Simulation summary

Sc4C3 (I-43d) | HSE06 | theoretical band gap E<sub>g</sub> 1.03 eV